| formula | space group | system | functional | remark | ΔE_f [eV] |
|---|---|---|---|---|---|
| Mg4Pt5Sn6 | Cm | neutral Pt vacancy (site 1 of 5), 45-atom cell, from the pure elements | r²SCAN | - | 2.35 |
| Nb3Mo3CoAl | R3 | neutral Co vacancy, 32-atom cell, from the pure elements | HSE06 | doubtful: it includes the strain energy of another functional's geometry | 3.26 |
| Sc2S3 (scandium sesquisulfide) | No. 15 | neutral scandium vacancy (site 1 of 2), supercell of 30 atoms, under scandium-rich conditions | WC | doubtful: it includes the strain energy of another functional's geometry | 8.47 |
| Al6PAs3Sb2 | Pm | neutral P-on-As antisite (site 1 of 3), 24-atom cell, from the pure elements | PET-OMat-S (machine-learned potential) | - | -0.21 |
| F2NiPt | No. 166 | neutral interstitial fluorine, 36-atom host supercell, chemical potentials taken from the elemental phases | PBEsol | - | -1.54 |
| Ta2Pd9Zn | P4/mmm | neutral Zn-on-Pd antisite (site 2 of 4), 24-atom cell, from the pure elements | r²SCAN | - | 1.36 |
| Cr3Ni5 | No. 65 | neutral chromium vacancy (next to 2 Cr and 10 Ni), supercell of 32 atoms, under nickel-rich conditions | PET-OMat-S (machine-learned potential) | - | 1.47 |
| BiPd3 | No. 51 | neutral bismuth vacancy (site 1 of 2), supercell of 32 atoms, under bismuth-rich conditions | r²SCAN | - | 2.44 |